Simulation summary

formula & symmetry & case & method & remark & volume [Å³/atom] \\
\hline
Nb2Pd3Pt3 & C222 & - & BEEF-vdW & - & 16 \\
ZrSe$_2$ & R3m & - & GFN1-xTB (tight binding) & doubtful: it relaxed to a cell whose proportions differ from the given one's by over 8% & 24 \\
K$_2$CaCl$_4$ & C2/m & biaxial ε$_∥$ = +1%, (010) plane & DFT-LDA & - & 26 \\
Ta2W5 & R-3m & - & EAM (force field) & - & 16 \\
Cu$_2$CoI$_4$ & I$\bar{4}$2m & - & MACE-MPA-0 (machine-learned potential) & - & 32 \\
BaSr3S4 & Cmmm & - & r²SCAN & - & 29 \\
BSeCl & Amm2 & uniaxial strain ε = -1% along [010] & HSE06+D3 & - & 26 \\
Zr$_8$ZnCdGa$_2$ & P422 & - & GGA-PBEsol & - & 20 \\
LiYCl$_4$ & C2/m & - & rVV10 & - & 25 \\
MgCdHgZnTe4 & Pm & - & r²SCAN & - & 33 \\
TiZrNb$_2$Si$_2$ & I4mm & - & GGA-PBEsol & - & 17 \\
Ta3Nb2Mo & Cmmm & - & r2SCAN+SOC & - & 18 \\